According to HSE06 hybrid DFT, Be on Al's site in alpha-Al2O3 (R-3c) (in its lowest form at each charge) (remark: the supercell may bias an open shell's anisotropy; not checked against measurements) has a slope of the formation energy with tensile biaxial strain in the (001) plane (charge 0) of 56 meV/%, a slope of the formation energy with tensile strain under uniaxial stress along [100] (charge 0, minimum over orientations) of 10 meV/% and a slope of the formation energy with tensile strain under uniaxial stress along [100] (charge 0, maximum over orientations) of 28 meV/%.